Simulation summary

Si(100)-(2×1) with the dangling bond of every dimer atom saturated by one H, O atom (in C5HCuF6O2; bonded to C and Cu; one of 2 alike) of the adsorbed product of the step Si-H* + Cu(hfac)2 → Si-Cu(hfac)* + Hhfac, coverage 0.85 per nm² by r2SCAN ΔSCF on r2SCAN+rVV10 geometries (remark: not checked against measurements; the product may have lower forms) -> initial-state part of the O 1s shift (relative to O bonded to 2 H in gaseous H2O) 0.59 eV
hydroxylated α-Al2O3(0001), with 15.3 bridging OH per nm², O atom (bonded to W; accepting an H bond from O) of intact adsorbed WOCl4, coverage 0.73 per nm² by r2SCAN ΔSCF on r2SCAN+rVV10 geometries (remark: not checked against measurements; a bond of the surface opens) -> initial-state part of the O 1s shift (relative to O bonded to W in gaseous WOCl4) -2.04 eV
amorphous SiO<sub>2</sub> with a monoclinic HfO<sub>2</sub>(001) overlayer, O atom (bonded to 4 Hf at 2.14 to 2.31 Å; 2.3 Å from the defect's centre; 5.2 Å into the monoclinic HfO2 from the interface) at an O vacancy (charge +1; spin moment 1 μB; 5.9 Å into the monoclinic HfO2 from the interface) in a stack by PBEsol ΔSCF on HSE06 geometries (remark: atoms' shifts narrowly missed their lab check; one small model of the interface) -> initial-state part of the O 1s shift (relative to the mean line inside the monoclinic HfO2 without the defect) 0.77 eV, final-state (screening) part of the O 1s shift (relative to the mean line inside the monoclinic HfO2 without the defect) -0.10 eV
bare β-Ga2O3(010), O atom (in O2; bonded to O, and to Ga of the surface; accepting an H bond from O; one of 2 alike) of reacted H2O2 (split into O2 (on Ga) and 2 × H (on O)), coverage 0.73 per nm² by r2SCAN ΔSCF on r2SCAN+rVV10 geometries (remark: its lab check passed, but had no case like this; the surface is metastable, as it has a lower form; other products may be lower) -> initial-state part of the O 1s shift (relative to the substrate's own line) 0.92 eV
bare, unpassivated (110) InP, O atom (bonded to H and O) of intact adsorbed H2O2, coverage 0.68 per nm² by r2SCAN ΔSCF on r2SCAN+rVV10 geometries (remark: not checked against measurements; at best metastable, as a reacted form is lower) -> initial-state part of the O 1s shift (relative to O bonded to H and O in gaseous H2O2) 0.47 eV
fluorinated (-111) surface of monoclinic HfO<sub>2</sub> with 18.3 F atoms per nm², O atom (bonded to C, and to Hf of the surface) of intact adsorbed dicobalt hexacarbonyl tert-butylacetylene, coverage 0.76 per nm² by r2SCAN ΔSCF on r2SCAN+rVV10 geometries (remark: not checked against measurements; the surface is metastable, as it has a lower form; a bond of the surface opens) -> initial-state part of the O 1s shift (relative to O bonded to C in gaseous CCTBA) 1.31 eV
(101)-oriented α-cristobalite SiO<sub>2</sub> with a single-silanol surface concentration of 4.9 × 10¹⁴ cm⁻², O atom (in C4H12NO3Si; bonded to O and C; accepting an H bond from O) of the adsorbed product of the step O-SiH2(NEt2)* + O3 → O-SiH2(NEtCHMe-OOOH)* (earlier: SiH2(NEt2)2 binds at O-H and loses NEt2 as HNEt2), coverage 0.61 per nm² by r2SCAN ΔSCF on r2SCAN+rVV10 geometries (remark: not checked against measurements; the product may have lower forms) -> initial-state part of the O 1s shift (relative to O bonded to O in gaseous O3) -0.73 eV
hexagonal La<sub>2</sub>O<sub>3</sub>(0001) hydroxylated to 10.0 OH groups/nm², surface O atom (bonded to 3 La, and to Hf of the adsorbate; 0.3 Å below the adsorbate-free surface's top heavy atom) beside the adsorbed product of the step O-Hf(NEtMe)3* + H2O → O-Hf(NEtMe)2(OH)* + HNEtMe (earlier: Hf(NEtMe)4 binds at O-H and loses NEtMe as HNEtMe), coverage 0.83 per nm² by r2SCAN ΔSCF on r2SCAN+rVV10 geometries (remark: its lab check passed, but had no case like this; one of several forms of this termination; the surface is metastable, as it has a lower form; the substrate's O line converged slowly; the product may have lower forms) -> initial-state part of the O 1s shift (relative to the substrate's own line) 0.07 eV
bare, unpassivated (110) In<sub>0.5</sub>Ga<sub>0.5</sub>As, O atom (bonded to O, and to As of the surface) of intact adsorbed O2, coverage 0.69 per nm² by r2SCAN ΔSCF on r2SCAN+rVV10 geometries (remark: not checked against measurements; the alloy is an ordered stand-in; a bond of the surface opens) -> initial-state part of the O 1s shift (relative to O bonded to 2 H in gaseous H2O) 1.83 eV
a-HfO<sub>2</sub>-coated MoS<sub>2</sub> monolayer, O atom (bonded to 1 H at 0.96 Å and 2 Hf at 2.10 to 2.16 Å; bonded to the added H; 1.1 Å into the amorphous HfO2 from the interface) at Cl on S's site with added H (charge 0; spin moment 2 μB; 0.5 Å into the monolayer MoS2 from the interface) in a stack by PBEsol ΔSCF on HSE06+D3(BJ) geometries (remark: atoms' shifts narrowly missed their lab check; one small model of the interface) -> initial-state part of the O 1s shift (relative to the same atom without the defect) 1.68 eV, final-state (screening) part of the O 1s shift (relative to the same atom without the defect) 0.75 eV
Ge(100)-(2×1) with the dangling bond of every dimer atom saturated by one H, O atom (in Cl2MoO2; bonded to Mo) of reacted MoO2Cl2 (inserted into a surface Ge-Ge bond), coverage 0.78 per nm² by r2SCAN ΔSCF on r2SCAN+rVV10 geometries (remark: not checked against measurements; other products may be lower) -> initial-state part of the O 1s shift (relative to O bonded to Mo in gaseous MoO2Cl2) -0.49 eV